{"formula": "single V atom on freestanding GaS monolayer with one S vacancy in the top S layer", "xc": "HSE06+rVV10 on r2SCAN+rVV10 geometries", "remark": "not checked against measurements; a trap on the path costs more to leave; from below, a trap on the path costs more to leave", "barrier to pass through the sheet from where it lands (from above) [eV]": 1.87, "barrier to pass through the sheet from where it lands (from below) [eV]": 1.19}
{"formula": "cassiterite (tin dioxide)", "case": "Ag atom occupying a Sn lattice site (Ag_{Sn}), 0 charge state, S = 1/2, approximate C2h symmetry", "xc": "DD-PBE0 on HSE06 geometries", "net spin on all the Ag atoms [electrons]": 0.34, "net spin on all the O atoms [electrons]": 0.66, "net spin on all the Sn atoms [electrons]": 0.00}
{"formula": "clean Ta(110)", "case": "C atom (in C2H4; bonded to 3 H and C) of reacted GaEt3 (split into C2H5Ga (on Ta), C2H5 (on Ta), C2H4 (on Ta) and H (on Ta)), at a coverage of 0.81/nm²", "xc": "RPBE ΔSCF on r2SCAN+rVV10 geometries", "remark": "not checked against measurements; other products may be lower", "core-level C 1s binding-energy shift (relative to C bonded to 3 H and C in gaseous GaEt3, after adding the adsorbate-free surface's work function) [eV]": -0.60}
{"formula": "interfacial Ni in the Rh(111)/SiO2(0001) coincidence interface (crystalline SiO2, α-quartz structure, O-terminated)", "case": "interfacial solute density of one atom per 0.81 nm², 13:4 surface cells in coincidence at 13.9°, SiO2 side strained by -1.5% and -1.5%", "xc": "RPBE", "remark": "not checked against measurements; an idealized interface, with no sites tried inside the SiO2", "segregation energy from a substitutional site in bulk Rh (negative if bound) (most stable site) [eV]": -0.86}
{"formula": "W (tungsten)", "sg": "Pm-3n", "case": "vacancy-assisted Y migration, replacing tungsten, with a tungsten-site vacancy as its partner", "xc": "r²SCAN", "Bader charge of Y (at the transition state) [e]": 1.32, "magnetic moment of Y (at the transition state) [μB]": 0, "relaxation volume (at the transition state) [Å³]": 1.9, "shortest Y-W distance (at the transition state) [Å]": 2.58}
{"formula": "amorphous In-Zn mixed oxide with a molar In-to-Zn ratio of 5:1", "case": "O atom (bonded to 3 In; 3.46 Å from the defect) at an O vacancy (charge +2; the missing O was bonded to 3 In; nearest metals In at 2.3 Å, In at 2.5 Å, In at 3.0 Å, In at 3.6 Å and In at 3.7 Å)", "xc": "LAK on r2SCAN geometries", "remark": "such values missed their lab check; a learned potential made the glass; includes a lasting rearrangement of the glass", "quadrupole coupling C_Q of ¹⁷O [MHz]": -3.60}
{"formula": "In-vacancy defect near the interface of pseudomorphically strained In0.5Ga0.5As on InP(001)", "case": "8.1-Å depth into In0.5Ga0.5As relative to interface 1, bonded to 4 As atoms", "xc": "HSE06", "remark": "one site in one model; this method missed its lab check", "isotropic As-75 hyperfine coupling of the atom with the most spin (charge state -1) [MHz]": 171.4}
{"formula": "clean InP(001)-(2×4) mixed-dimer reconstruction", "case": "reaction SbH3(g) → SbH2* + H* (dissociative adsorption; SbH2 goes to the In atom and H to the P atom) at the two atoms of one dimer (bare In and bare P), simulation cell of area 2.77 nm²", "xc": "RPBE//r2SCAN+rVV10", "remark": "not checked against measurements", "adsorption energy before reaction (negative if bound) [eV]": -0.02, "reaction energy (from the separated reactants to the product) [eV]": -0.88}